{"compound": "HgPtCl6", "space_group": "R-3", "method": "r²SCAN+rVV10", "constant-volume dP/dT at room temperature calculated with the r2SCAN functional [MPa/K]": 1.92}